Relaxed structures from a DFT study of Pd on Cd's site in Mg3CdTe4 (P-43m)

They can include metastable forms and reference structures, such as a clean host or a free molecule. Learned potentials proposed many of the starting structures, and made any amorphous part.

A periodic cell (Cd5Mg18PdTe24), relaxed in r2SCAN+rVV10 with forces of up to 0.12 eV/Å left:
48
Lattice="6.4584 -6.4584 6.4584 6.4584 -6.4584 -6.4584 6.4584 12.9167 0" pbc="T T T"
Te 8.073 -4.842 -5.176
Te 11.29 4.854 -5.177
Te 11.336 -1.579 -4.815
Te 8.028 1.586 -4.82
Mg 9.615 -6.456 -3.428
Mg 6.489 -3.299 -3.419
Mg 12.878 3.304 -3.421
Mg 9.748 6.462 -3.421
Mg 12.888 -3.257 -3.237
Mg 9.681 0.005 -3.217
Mg 6.478 3.258 -3.229
Te 4.888 -4.877 -1.744
Te 11.182 -4.865 -1.707
Te 8.092 -1.732 -1.698
Te 11.278 1.733 -1.701
Te 8.186 4.868 -1.702
Te 14.49 4.871 -1.747
Te 14.478 -1.647 -1.607
Te 4.9 1.641 -1.595
Te 11.255 -11.253 -1.274
Te 8.125 11.248 -1.285
Cd 6.462 -6.46 0.012
Cd 12.81 -6.466 -0.015
Mg 9.649 -3.29 0.027
Mg 16.044 -3.327 -0.047
Cd 6.506 -0.091 0.001
Cd 12.87 0.08 -0.015
Mg 3.328 3.328 -0.048
Mg 9.722 3.29 0.026
Cd 6.562 6.467 -0.002
Mg 3.389 -3.377 0.058
Mg 15.981 3.372 0.064
Te 11.273 -1.645 1.599
Te 8.101 1.646 1.601
Te 11.183 -8.041 1.707
Te 8.071 -4.869 1.737
Te 4.908 -1.725 1.703
Te 14.453 1.721 1.695
Te 11.299 4.874 1.733
Te 8.187 8.047 1.715
Mg 9.69 0.003 3.191
Mg 9.634 -6.463 3.434
Mg 6.46 -3.317 3.431
Mg 12.908 3.318 3.422
Mg 9.745 6.469 3.439
Te 8.096 -1.579 4.84
Te 11.281 1.581 4.847
Pd 12.914 6.458 6.358

A periodic cell (Cd5Mg18PdTe24, net moment 2 μB), relaxed in r2SCAN+rVV10:
48
Lattice="6.4584 -6.4584 6.4584 6.4584 -6.4584 -6.4584 6.4584 12.9167 0" pbc="T T T"
Te 7.958 -4.976 -4.978
Te 11.407 4.985 -4.979
Te 11.263 -1.661 -4.836
Te 8.106 1.661 -4.836
Mg 9.646 -6.483 -3.301
Mg 6.446 -3.284 -3.308
Mg 12.921 3.288 -3.311
Mg 9.722 6.487 -3.298
Mg 9.686 0.002 -3.24
Te 11.228 -4.841 -1.672
Te 8.093 -1.69 -1.687
Te 11.28 1.692 -1.686
Te 8.142 4.839 -1.671
Te 4.852 -4.848 -1.646
Te 14.515 -1.634 -1.619
Te 4.858 1.634 -1.614
Te 14.521 4.847 -1.65
Te 1.69 -1.666 -1.483
Te 17.685 1.662 -1.473
Cd 6.459 -6.46 0.029
Cd 12.894 -6.432 -0.009
Mg 9.663 -3.255 0.015
Mg 16.173 -3.18 0.001
Cd 6.486 -0.05 -0.012
Cd 12.888 0.046 -0.014
Mg 3.197 3.181 0
Mg 9.708 3.254 0.016
Cd 6.48 6.429 -0.006
Mg 3.304 -3.3 0.05
Mg 16.068 3.303 0.053
Te 11.271 -1.627 1.619
Te 8.097 1.63 1.621
Te 11.265 -8.055 1.658
Te 8.084 -4.843 1.695
Te 4.871 -1.672 1.67
Te 14.498 1.672 1.668
Te 11.286 4.845 1.693
Te 8.105 8.06 1.656
Mg 12.922 -3.213 3.225
Mg 9.686 0.003 3.235
Mg 6.446 3.214 3.226
Mg 9.676 -6.47 3.313
Mg 6.446 -3.275 3.328
Mg 12.923 3.273 3.326
Mg 9.696 6.475 3.312
Te 8.094 -1.625 4.849
Te 11.279 1.626 4.853
Pd 6.46 -6.462 6.23

A periodic cell (Cd5Mg18PdTe24, charge +2), relaxed in r2SCAN+rVV10:
48
Lattice="6.4584 -6.4584 6.4584 6.4584 -6.4584 -6.4584 6.4584 12.9167 0" pbc="T T T"
Te 7.903 -5.03 -5.104
Te 11.465 5.036 -5.103
Te 8.103 1.673 -4.845
Mg 6.402 -3.257 -3.352
Mg 12.972 3.257 -3.354
Mg 9.666 -6.528 -3.341
Mg 9.688 0.001 -3.268
Mg 9.707 6.53 -3.339
Te 4.891 -4.879 -1.697
Te 11.184 -4.843 -1.711
Te 8.101 -1.722 -1.737
Te 11.281 1.719 -1.738
Te 8.19 4.839 -1.712
Te 14.491 4.871 -1.698
Te 14.48 -1.628 -1.609
Te 4.898 1.621 -1.601
Te 1.721 -1.685 -1.324
Te 17.653 1.678 -1.306
Mg 16.129 -3.227 -0.081
Mg 3.248 3.227 -0.085
Cd 12.864 -6.379 -0.023
Mg 9.651 -3.262 0.009
Cd 6.533 -0.087 -0.019
Cd 12.841 0.07 -0.024
Mg 9.721 3.253 0.004
Cd 6.518 6.375 -0.019
Cd 12.917 6.45 0.049
Mg 9.511 -9.502 0.116
Mg 9.866 9.499 0.101
Te 11.262 -1.63 1.602
Te 8.109 1.627 1.601
Te 4.81 4.786 1.611
Te 11.23 -8.003 1.669
Te 8.07 -4.846 1.71
Te 4.902 -1.712 1.673
Te 14.464 1.704 1.67
Te 11.295 4.842 1.709
Te 8.147 8.009 1.665
Mg 12.922 -3.194 3.208
Mg 9.685 0 3.217
Mg 6.448 3.191 3.206
Mg 9.674 -6.411 3.347
Mg 9.703 6.418 3.349
Mg 6.483 -3.277 3.363
Mg 12.883 3.268 3.358
Te 8.072 -1.596 4.865
Te 11.303 1.589 4.871
Pd 6.462 -6.462 6.139

A periodic cell (Cd5Mg18PdTe24, charge +2, net moment 2 μB), relaxed in r2SCAN+rVV10:
48
Lattice="6.4584 -6.4584 6.4584 6.4584 -6.4584 -6.4584 6.4584 12.9167 0" pbc="T T T"
Pd 6.452 -6.451 -6.425
Te 8.05 -4.878 -5.08
Te 11.314 4.887 -5.083
Te 11.307 -1.623 -4.824
Te 8.062 1.624 -4.825
Mg 9.685 -6.512 -3.309
Mg 6.436 -3.24 -3.308
Mg 12.932 3.244 -3.311
Mg 9.687 6.518 -3.309
Mg 9.686 0.002 -3.246
Te 4.856 -4.843 -1.689
Te 11.212 -4.845 -1.688
Te 8.119 -1.712 -1.697
Te 11.259 1.711 -1.697
Te 8.162 4.842 -1.691
Te 14.518 4.843 -1.695
Te 14.472 -1.613 -1.61
Te 4.903 1.611 -1.603
Te 1.567 -1.564 -1.363
Te 17.791 1.572 -1.363
Mg 16.037 -3.308 -0.098
Mg 3.336 3.307 -0.096
Cd 6.459 -6.46 0.015
Cd 12.852 -6.431 -0.01
Mg 9.678 -3.263 0.017
Cd 6.538 -0.076 -0.006
Cd 12.837 0.067 -0.009
Mg 9.695 3.261 0.014
Cd 6.525 6.425 -0.01
Mg 3.329 -3.322 0.068
Mg 16.041 3.326 0.075
Te 11.271 -1.637 1.618
Te 8.102 1.637 1.619
Te 11.224 -8.048 1.678
Te 8.084 -4.856 1.681
Te 4.891 -1.701 1.671
Te 14.475 1.701 1.669
Te 11.286 4.857 1.679
Te 8.144 8.057 1.673
Mg 12.924 -3.201 3.218
Mg 9.686 -0.001 3.203
Mg 6.444 3.2 3.216
Mg 9.673 -6.411 3.334
Mg 6.52 -3.273 3.327
Mg 12.85 3.269 3.325
Mg 9.699 6.415 3.329
Te 8.084 -1.592 4.854
Te 11.29 1.588 4.856

A periodic cell (Cd5Mg18PdTe24, charge +4), relaxed in r2SCAN+rVV10 with forces of up to 0.10 eV/Å left:
48
Lattice="6.4584 -6.4584 6.4584 6.4584 -6.4584 -6.4584 6.4584 12.9167 0" pbc="T T T"
Pd 6.451 -6.446 -6.401
Te 8.055 -4.933 -5.054
Te 11.31 4.938 -5.045
Te 8.074 1.626 -4.835
Mg 6.409 -3.214 -3.277
Mg 9.696 -0.001 -3.274
Mg 12.966 3.215 -3.282
Mg 9.742 -6.53 -3.236
Mg 9.633 6.541 -3.227
Te 4.838 -4.815 -1.672
Te 11.231 -4.811 -1.661
Te 8.128 -1.69 -1.714
Te 11.272 1.68 -1.712
Te 8.148 4.8 -1.668
Te 14.546 4.812 -1.684
Te 14.481 -1.599 -1.612
Te 4.901 1.589 -1.61
Te 1.534 -1.45 -1.423
Te 17.815 1.465 -1.425
Mg 16.033 -3.307 -0.111
Mg 3.341 3.303 -0.127
Cd 12.863 -6.42 -0.019
Mg 9.682 -3.215 0.006
Cd 6.551 -0.069 -0.021
Cd 12.83 0.05 -0.01
Mg 9.7 3.204 -0.005
Cd 6.519 6.406 -0.021
Cd 12.92 6.449 -0.038
Mg 3.313 -3.268 0.066
Mg 16.06 3.271 0.077
Te 11.242 -8.065 1.637
Te 8.066 -4.845 1.624
Te 11.27 -1.63 1.643
Te 8.11 1.624 1.637
Te 4.842 4.817 1.618
Te 11.299 4.844 1.625
Te 8.128 8.072 1.624
Te 4.897 -1.669 1.661
Te 14.469 1.671 1.668
Mg 9.705 -6.365 3.228
Mg 12.926 -3.212 3.202
Mg 9.684 -0.005 3.231
Mg 6.451 3.204 3.201
Mg 9.664 6.372 3.225
Mg 6.533 -3.268 3.28
Mg 12.825 3.261 3.284
Te 8.06 -1.609 4.859
Te 11.307 1.6 4.87

A periodic cell (Cd5Mg18PdTe24, charge -2), relaxed in r2SCAN+rVV10 with forces of up to 0.15 eV/Å left:
48
Lattice="6.4584 -6.4584 6.4584 6.4584 -6.4584 -6.4584 6.4584 12.9167 0" pbc="T T T"
Pd 6.468 -6.469 -6.446
Te 7.984 -4.907 -4.897
Te 11.379 4.911 -4.899
Te 11.276 -1.638 -4.841
Te 8.094 1.637 -4.836
Mg 9.602 -6.408 -3.284
Mg 6.503 -3.28 -3.276
Mg 12.873 3.293 -3.28
Mg 9.766 6.409 -3.281
Mg 12.909 -3.217 -3.219
Mg 9.691 0.002 -3.231
Mg 6.457 3.217 -3.216
Te 4.812 -4.803 -1.632
Te 11.279 -4.837 -1.638
Te 8.087 -1.625 -1.63
Te 14.582 -1.64 -1.645
Te 4.783 1.638 -1.645
Te 11.293 1.632 -1.632
Te 8.09 4.836 -1.639
Te 14.564 4.804 -1.628
Mg 9.758 -9.756 -0.066
Mg 9.619 9.754 -0.068
Cd 6.457 -6.457 -0.023
Cd 12.91 -6.497 0.006
Mg 9.675 -3.246 0
Cd 6.415 0.001 -0.002
Cd 12.958 0.003 0
Mg 9.7 3.248 -0.002
Cd 6.463 6.497 0.006
Mg 16.215 -3.16 0.069
Mg 3.15 3.158 0.067
Te 11.267 -8.107 1.646
Te 4.793 -1.628 1.639
Te 11.285 -1.637 1.63
Te 8.086 1.641 1.629
Te 14.577 1.632 1.642
Te 11.279 4.831 1.648
Te 8.104 8.111 1.647
Te 8.085 -4.82 1.65
Mg 9.683 -0.002 3.24
Mg 9.613 -6.541 3.273
Mg 6.367 -3.28 3.27
Mg 12.989 3.28 3.263
Mg 9.753 6.547 3.283
Te 8.093 -1.661 4.808
Te 11.273 1.657 4.809
Te 4.937 -4.922 4.92
Te 14.444 4.909 4.904

A periodic cell (Cd5Mg18PdTe24, charge -1, net moment 1 μB), relaxed in r2SCAN+rVV10:
48
Lattice="6.4584 -6.4584 6.4584 6.4584 -6.4584 -6.4584 6.4584 12.9167 0" pbc="T T T"
Te 8.06 -4.838 -4.997
Te 11.302 4.849 -5.004
Te 11.31 -1.597 -4.824
Te 8.058 1.601 -4.826
Mg 9.62 -6.425 -3.348
Mg 6.487 -3.279 -3.336
Mg 12.882 3.288 -3.346
Mg 9.747 6.434 -3.347
Mg 12.897 -3.237 -3.228
Mg 9.684 0.003 -3.214
Mg 6.467 3.237 -3.227
Te 4.854 -4.853 -1.685
Te 11.233 -4.845 -1.665
Te 8.081 -1.67 -1.653
Te 11.29 1.679 -1.66
Te 8.137 4.846 -1.669
Te 14.521 4.85 -1.691
Te 14.532 -1.649 -1.63
Te 4.84 1.646 -1.622
Te 8.079 11.291 -1.457
Te 17.753 1.615 -1.442
Cd 12.856 -6.484 -0.006
Mg 3.28 -3.269 -0.015
Mg 9.657 -3.262 0.018
Mg 16.123 -3.262 0.007
Cd 6.449 -0.037 0.002
Cd 12.922 0.036 -0.012
Mg 3.247 3.263 0.011
Mg 9.711 3.265 0.014
Mg 16.093 3.271 -0.012
Cd 6.52 6.483 -0.001
Cd 12.918 6.455 0.001
Te 11.281 -1.637 1.613
Te 8.091 1.642 1.616
Te 11.223 -8.072 1.67
Te 8.074 -4.845 1.692
Te 4.851 -1.674 1.667
Te 14.517 1.673 1.659
Te 11.295 4.845 1.69
Te 8.152 8.077 1.673
Mg 9.687 0.002 3.212
Mg 9.629 -6.497 3.348
Mg 6.414 -3.294 3.343
Mg 12.956 3.287 3.336
Mg 9.746 6.495 3.348
Te 8.092 -1.614 4.821
Te 11.282 1.613 4.826
Pd 6.461 -6.462 6.446

A periodic cell (Cd5Mg18PdTe24, charge +1, net moment 1 μB), relaxed in r2SCAN+rVV10:
48
Lattice="6.4584 -6.4584 6.4584 6.4584 -6.4584 -6.4584 6.4584 12.9167 0" pbc="T T T"
Te 7.958 -4.963 -5.134
Te 11.407 4.97 -5.135
Te 11.291 -1.64 -4.83
Te 8.079 1.642 -4.829
Mg 9.641 -6.49 -3.371
Mg 6.441 -3.277 -3.371
Mg 12.927 3.281 -3.373
Mg 9.727 6.494 -3.371
Mg 9.686 0.001 -3.237
Te 4.88 -4.873 -1.71
Te 11.184 -4.851 -1.701
Te 8.095 -1.725 -1.712
Te 11.279 1.725 -1.712
Te 8.187 4.85 -1.702
Te 14.493 4.871 -1.712
Te 14.478 -1.636 -1.599
Te 4.895 1.634 -1.593
Te 1.709 -1.694 -1.317
Te 17.662 1.694 -1.305
Mg 16.105 -3.258 -0.055
Mg 3.267 3.258 -0.054
Cd 6.458 -6.46 0.031
Cd 12.843 -6.414 -0.006
Mg 9.651 -3.273 0.022
Cd 6.523 -0.076 -0.006
Cd 12.849 0.07 -0.011
Mg 9.72 3.272 0.021
Cd 6.534 6.413 -0.003
Mg 3.405 -3.397 0.103
Mg 15.965 3.4 0.113
Te 11.264 -1.638 1.611
Te 8.107 1.64 1.612
Te 11.212 -8.018 1.696
Te 8.071 -4.856 1.725
Te 4.909 -1.708 1.696
Te 14.455 1.707 1.694
Te 11.298 4.859 1.724
Te 8.161 8.027 1.695
Mg 12.93 -3.2 3.224
Mg 9.686 0.001 3.215
Mg 6.438 3.2 3.222
Mg 9.656 -6.432 3.392
Mg 6.48 -3.287 3.392
Mg 12.888 3.286 3.39
Mg 9.717 6.438 3.392
Te 8.083 -1.587 4.865
Te 11.291 1.585 4.87
Pd 6.457 -6.458 6.153

A periodic cell (Cd5Mg18PdTe24, charge +1, net moment 3 μB), relaxed in r2SCAN+rVV10 with forces of up to 0.12 eV/Å left:
48
Lattice="6.4584 -6.4584 6.4584 6.4584 -6.4584 -6.4584 6.4584 12.9167 0" pbc="T T T"
Pd 6.451 -6.451 -6.443
Te 7.997 -4.923 -4.928
Te 11.375 4.925 -4.928
Te 11.276 -1.655 -4.838
Te 8.095 1.655 -4.836
Mg 6.425 -3.24 -3.251
Mg 9.687 0.001 -3.259
Mg 9.677 -6.499 -3.248
Mg 12.944 3.24 -3.249
Mg 9.696 6.502 -3.249
Te 11.243 -4.827 -1.661
Te 8.103 -1.665 -1.681
Te 11.273 1.662 -1.676
Te 8.131 4.825 -1.666
Te 4.812 -4.805 -1.626
Te 14.524 -1.626 -1.623
Te 4.851 1.625 -1.62
Te 14.56 4.807 -1.63
Te 1.524 -1.525 -1.516
Te 17.837 1.535 -1.524
Mg 9.694 -9.694 0.029
Cd 6.458 -6.458 0.003
Cd 12.887 -6.431 -0.001
Mg 3.218 -3.22 0.027
Mg 9.684 -3.228 -0.001
Mg 16.142 -3.221 -0.03
Cd 6.493 -0.035 -0.008
Cd 12.882 0.028 -0.005
Mg 3.23 3.22 -0.031
Mg 9.688 3.227 -0.002
Cd 6.489 6.427 -0.003
Te 8.092 -4.827 1.635
Te 11.274 -1.627 1.633
Te 8.096 1.628 1.632
Te 11.279 4.829 1.634
Te 11.254 -8.072 1.656
Te 4.842 -1.662 1.651
Te 14.526 1.666 1.652
Te 8.114 8.077 1.653
Mg 12.917 -3.216 3.222
Mg 9.685 0 3.235
Mg 6.452 3.217 3.222
Mg 9.67 -6.422 3.264
Mg 6.492 -3.247 3.259
Mg 12.877 3.25 3.261
Mg 9.698 6.425 3.26
Te 8.081 -1.621 4.848
Te 11.292 1.619 4.85

A periodic cell (Cd5Mg18PdTe24, charge +3, net moment 1 μB), relaxed in r2SCAN+rVV10:
48
Lattice="6.4584 -6.4584 6.4584 6.4584 -6.4584 -6.4584 6.4584 12.9167 0" pbc="T T T"
Te 7.987 -4.963 -5.075
Te 11.381 4.969 -5.075
Te 11.277 -1.654 -4.842
Te 8.095 1.652 -4.841
Mg 9.712 -6.526 -3.287
Mg 6.405 -3.232 -3.307
Mg 9.687 0.001 -3.263
Mg 12.968 3.229 -3.31
Mg 9.665 6.528 -3.286
Te 4.866 -4.857 -1.69
Te 11.211 -4.828 -1.689
Te 8.111 -1.71 -1.717
Te 11.273 1.704 -1.717
Te 8.166 4.821 -1.692
Te 14.515 4.85 -1.697
Te 14.477 -1.611 -1.617
Te 4.903 1.605 -1.608
Te 1.628 -1.578 -1.37
Te 17.735 1.58 -1.36
Mg 16.07 -3.283 -0.123
Mg 3.306 3.281 -0.125
Cd 12.861 -6.394 -0.017
Mg 9.666 -3.248 0.007
Cd 6.541 -0.078 -0.013
Cd 12.835 0.065 -0.016
Mg 9.709 3.241 0.002
Cd 6.521 6.385 -0.018
Cd 12.92 6.451 0.014
Mg 3.364 -3.356 0.082
Mg 16.009 3.357 0.095
Te 11.269 -1.636 1.615
Te 8.107 1.634 1.613
Te 8.137 8.041 1.645
Te 11.238 -8.037 1.652
Te 8.073 -4.851 1.676
Te 4.893 -1.697 1.662
Te 14.475 1.69 1.664
Te 11.297 4.847 1.675
Mg 12.923 -3.203 3.203
Mg 9.684 -0.003 3.205
Mg 6.448 3.201 3.201
Mg 9.695 -6.395 3.296
Mg 6.511 -3.271 3.318
Mg 12.856 3.261 3.316
Mg 9.684 6.399 3.294
Te 8.063 -1.594 4.856
Te 11.31 1.586 4.859
Pd 6.456 -6.456 6.365

A periodic cell (Cd5Mg18PdTe24, charge +2), relaxed in r2SCAN+rVV10 with forces of up to 0.11 eV/Å left:
48
Lattice="6.4584 -6.4584 6.4584 6.4584 -6.4584 -6.4584 6.4584 12.9167 0" pbc="T T T"
Te 8.044 -5.069 -5.088
Te 11.246 5.159 -5.073
Te 11.239 -1.641 -4.847
Mg 6.437 -3.305 -3.386
Mg 12.873 3.371 -3.385
Mg 9.734 -6.55 -3.259
Mg 9.662 0.03 -3.263
Mg 9.573 6.625 -3.242
Te 8.086 -1.716 -1.751
Te 4.855 -4.806 -1.683
Te 11.199 -4.82 -1.664
Te 11.245 1.771 -1.748
Te 8.128 4.874 -1.653
Te 14.469 4.872 -1.692
Te 14.392 -1.566 -1.634
Te 4.944 1.62 -1.618
Te 1.743 -1.477 -1.371
Te 17.609 1.547 -1.346
Mg 16.032 -3.162 -0.103
Mg 3.295 3.221 -0.106
Cd 6.439 -6.425 0.024
Cd 12.89 -6.396 -0.029
Mg 9.651 -3.208 0.015
Cd 6.539 -0.094 0.001
Cd 12.802 0.142 -0.01
Mg 9.69 3.27 0.02
Cd 6.448 6.449 -0.005
Mg 3.377 -3.28 0.088
Mg 15.946 3.344 0.088
Te 11.255 -8.073 1.608
Te 14.542 -4.762 1.607
Te 11.252 -1.581 1.62
Te 8.092 1.64 1.622
Te 8.075 8.144 1.624
Te 8.086 -4.837 1.684
Te 4.945 -1.724 1.728
Te 14.369 1.79 1.725
Te 11.244 4.912 1.685
Mg 9.78 -6.374 3.241
Mg 12.924 -3.157 3.206
Mg 9.681 0.036 3.242
Mg 6.407 3.21 3.199
Mg 9.57 6.451 3.26
Mg 6.498 -3.352 3.405
Mg 12.83 3.424 3.403
Te 8.086 -1.615 4.862
Te 11.266 1.684 4.881
Pd 12.892 6.466 6.299

A periodic cell (Cd5Mg18PdTe24, charge +2), relaxed in r2SCAN+rVV10:
48
Lattice="6.4584 -6.4584 6.4584 6.4584 -6.4584 -6.4584 6.4584 12.9167 0" pbc="T T T"
Pd 6.455 -6.439 -6.405
Te 8.213 -5.102 -5.014
Te 11.195 5.09 -5.017
Te 11.287 -1.663 -4.807
Te 8.109 1.65 -4.808
Mg 6.496 -3.375 -3.34
Mg 12.891 3.344 -3.347
Mg 9.83 -6.634 -3.174
Mg 12.889 -3.287 -3.218
Mg 9.695 -0.008 -3.225
Mg 6.506 3.269 -3.212
Mg 9.572 6.626 -3.179
Te 8.134 -1.763 -1.708
Te 11.26 1.743 -1.708
Te 11.254 -4.868 -1.6
Te 4.882 -4.827 -1.627
Te 14.383 -1.59 -1.588
Te 5.014 1.564 -1.585
Te 8.148 4.85 -1.604
Te 14.519 4.802 -1.644
Te 1.711 -1.402 -1.319
Te 17.65 1.413 -1.341
Mg 16.02 -3.202 -0.075
Mg 3.387 3.194 -0.086
Cd 12.937 -6.461 0.027
Cd 12.799 0.122 0.045
Cd 6.474 6.443 0.03
Cd 6.484 -6.472 0.052
Mg 3.379 -3.254 0.11
Mg 9.692 -3.254 0.059
Cd 6.596 -0.143 0.053
Mg 9.706 3.235 0.061
Mg 16.004 3.248 0.126
Te 11.302 -8.153 1.65
Te 8.146 -4.906 1.716
Te 11.275 -1.62 1.673
Te 8.126 1.602 1.676
Te 11.258 4.889 1.711
Te 8.1 8.14 1.651
Te 5.014 -1.794 1.777
Te 14.368 1.778 1.782
Mg 9.844 -6.43 3.281
Mg 9.701 -0.013 3.297
Mg 9.552 6.399 3.274
Mg 6.555 -3.45 3.45
Mg 12.831 3.434 3.462
Te 8.116 -1.685 4.908
Te 11.281 1.663 4.918

A periodic cell (Cd5Mg18PdTe24, net moment 2 μB), relaxed in r2SCAN+rVV10:
48
Lattice="6.4584 -6.4584 6.4584 6.4584 -6.4584 -6.4584 6.4584 12.9167 0" pbc="T T T"
Te 8.119 -4.975 -4.963
Te 11.261 4.959 -4.927
Te 11.299 -1.646 -4.829
Te 8.11 1.622 -4.841
Mg 9.728 -6.521 -3.268
Mg 6.506 -3.335 -3.329
Mg 12.895 3.309 -3.324
Mg 9.702 -0.009 -3.232
Mg 6.504 3.235 -3.235
Mg 9.665 6.494 -3.235
Te 11.285 -4.862 -1.652
Te 4.861 -4.834 -1.651
Te 8.118 -1.712 -1.69
Te 11.299 1.678 -1.682
Te 14.559 4.805 -1.66
Te 14.51 -1.626 -1.638
Te 4.923 1.604 -1.625
Te 8.127 4.83 -1.623
Te 1.701 -1.519 -1.511
Te 17.766 1.504 -1.475
Cd 6.49 -6.467 -0.002
Cd 12.93 -6.491 -0.014
Mg 9.713 -3.253 0.001
Mg 3.3 -3.229 0.011
Mg 16.127 -3.205 -0.014
Cd 6.521 -0.086 0.007
Cd 12.914 0.055 0.003
Mg 3.293 3.185 -0.02
Mg 9.727 3.235 0.017
Mg 16.119 3.203 0.011
Cd 6.488 6.468 0.012
Pd 6.482 12.866 0.006
Te 11.303 -8.134 1.622
Te 11.306 -1.635 1.627
Te 8.129 1.61 1.627
Te 8.123 8.117 1.641
Te 8.14 -4.863 1.653
Te 4.925 -1.726 1.695
Te 14.495 1.7 1.695
Te 11.299 4.851 1.664
Mg 9.769 -6.47 3.246
Mg 9.723 -0.007 3.243
Mg 6.465 3.199 3.215
Mg 6.503 -3.36 3.339
Mg 12.936 3.342 3.345
Mg 9.684 6.461 3.265
Te 8.136 -1.667 4.837
Te 11.3 1.652 4.849

A periodic cell (Cd5Mg18PdTe24, charge -1, net moment 1 μB), relaxed in r2SCAN+rVV10:
48
Lattice="6.4584 -6.4584 6.4584 6.4584 -6.4584 -6.4584 6.4584 12.9167 0" pbc="T T T"
Te 8.049 -5.058 -4.875
Te 11.226 -1.683 -4.857
Te 11.255 4.994 -4.813
Mg 6.504 -3.375 -3.307
Mg 9.668 -0.008 -3.259
Mg 12.856 3.329 -3.281
Mg 9.7 -6.493 -3.217
Mg 9.631 6.495 -3.183
Te 8.083 -1.683 -1.692
Te 14.522 -1.607 -1.675
Te 4.845 1.591 -1.662
Te 11.263 1.646 -1.677
Te 4.804 -4.799 -1.606
Te 11.308 -4.848 -1.628
Te 8.038 4.83 -1.609
Te 14.577 4.766 -1.616
Mg 16.208 3.096 -0.057
Cd 12.965 -6.507 -0.025
Mg 9.694 -3.23 -0.026
Mg 3.175 -3.137 -0.04
Mg 16.171 -3.102 0.025
Cd 6.448 -0.074 -0.016
Cd 12.915 0.037 -0.016
Mg 3.165 3.07 0.027
Mg 9.663 3.215 -0.016
Cd 12.92 6.434 -0.03
Cd 6.383 6.48 0.001
Pd 6.456 12.768 -0.009
Te 11.338 -8.177 1.578
Te 8.123 -4.847 1.597
Te 14.565 -4.8 1.596
Te 11.278 -1.619 1.619
Te 8.075 1.6 1.62
Te 11.234 4.838 1.603
Te 8.029 8.152 1.592
Te 4.854 -1.694 1.67
Te 14.506 1.673 1.657
Mg 9.747 -6.514 3.149
Mg 12.911 -3.235 3.213
Mg 9.682 -0.003 3.248
Mg 6.441 3.223 3.208
Mg 9.649 6.526 3.182
Mg 6.433 -3.369 3.272
Mg 12.92 3.34 3.257
Te 8.096 -7.956 4.799
Te 8.118 -1.714 4.807
Te 11.249 1.697 4.818
Te 11.336 7.892 4.857

A periodic cell (Cd11Mg36PdTe48, net moment 2 μB), relaxed in r2SCAN+rVV10:
96
Lattice="6.4584 12.9167 6.4584 6.4584 6.4584 -12.9167 -6.4584 12.9167 -6.4584" pbc="T T T"
Mg 0.017 16.199 -16.206
Mg 3.245 12.897 -16.11
Mg 3.23 25.831 -16.128
Te 4.789 21.001 -14.572
Te 4.829 14.557 -14.532
Te 1.633 17.745 -14.548
Te 4.825 27.464 -14.527
Cd 6.464 12.931 -12.89
Cd -0.03 12.959 -12.909
Mg -3.227 16.137 -12.885
Mg 3.225 16.154 -12.909
Cd -0.001 19.37 -12.904
Cd 6.45 19.388 -12.91
Mg 3.22 22.594 -12.91
Cd 6.463 25.823 -12.9
Mg 3.171 9.744 -12.849
Te 4.824 11.307 -11.254
Te 1.634 14.562 -11.263
Te 8.102 14.565 -11.255
Te -1.632 17.742 -11.259
Te 4.818 17.747 -11.27
Te 1.627 21.008 -11.263
Te 8.093 21.012 -11.257
Te 4.816 24.189 -11.274
Te 8.107 27.436 -11.251
Mg 3.278 6.464 -9.73
Mg 6.453 9.628 -9.742
Mg -0.014 9.697 -9.65
Mg 3.231 12.934 -9.66
Mg 0 16.151 -9.661
Mg 6.458 16.16 -9.672
Mg 3.223 19.377 -9.667
Mg 0.008 22.613 -9.662
Mg 6.45 22.605 -9.664
Mg 3.238 25.843 -9.676
Mg -3.248 12.893 -9.612
Mg 9.699 19.412 -9.621
Te 4.828 8.087 -8.086
Te 8.083 11.239 -8.123
Te 1.644 11.285 -8.074
Te -1.624 14.545 -8.07
Te 4.829 14.567 -8.071
Te 1.627 17.752 -8.061
Te 8.081 17.755 -8.072
Te 4.805 21.019 -8.068
Te 1.639 24.22 -8.067
Te 8.06 24.222 -8.066
Te 4.825 27.523 -8.124
Te 11.243 21.039 -7.946
Cd 6.482 12.916 -6.464
Mg 9.729 16.201 -6.452
Cd 0.037 6.423 -6.434
Mg -3.16 9.627 -6.387
Mg 3.244 9.684 -6.446
Cd 0.013 12.914 -6.437
Mg -3.269 16.095 -6.445
Mg 3.23 16.154 -6.435
Cd -0.01 19.379 -6.415
Cd 6.447 19.388 -6.438
Mg 3.215 22.61 -6.423
Te -4.956 14.395 -4.96
Te 11.427 17.886 -4.962
Te 1.652 8.089 -4.802
Te -1.597 11.271 -4.788
Te 4.843 11.29 -4.815
Te 1.645 14.55 -4.802
Te 8.125 14.577 -4.827
Te -1.666 17.706 -4.808
Te 4.821 17.748 -4.799
Te 1.618 21.026 -4.77
Te 8.068 21.019 -4.785
Te 4.812 24.218 -4.797
Mg -3.267 12.906 -3.274
Mg 3.237 6.455 -3.196
Mg 0.03 9.684 -3.191
Mg 3.246 12.918 -3.209
Mg -0.002 16.137 -3.214
Mg 6.469 16.149 -3.218
Mg 3.224 19.375 -3.201
Mg -0.011 3.19 -3.139
Mg 0.022 22.646 -3.134
Te 8.145 17.734 -1.652
Te 1.634 4.827 -1.602
Te 4.827 8.105 -1.605
Te 1.658 11.29 -1.598
Te 4.84 14.555 -1.612
Te 1.635 17.726 -1.614
Te 4.851 20.973 -1.604
Te 1.68 24.177 -1.464
Cd 6.466 12.926 0.042
Mg 3.24 16.143 0.029
Mg 3.255 9.709 0.05
Te 4.843 11.309 1.705
Te 8.099 14.544 1.694
Te 4.851 17.714 1.676
Pd 6.456 12.921 6.248
